First-principles data

compound & space group & method & Pd 4d partial density of states at the Fermi level per eV per Pd atom & Au 5d partial density of states at the Fermi level per eV per Au atom & Ga 4s partial density of states at the Fermi level per eV per Ga atom & Ga 4p partial density of states at the Fermi level per eV per Ga atom \\
\hline
Pd₂AuGa₄ & C2/m & r2SCAN meta-GGA & 0.17 & 0.072 & 0.077 & 0.35 \\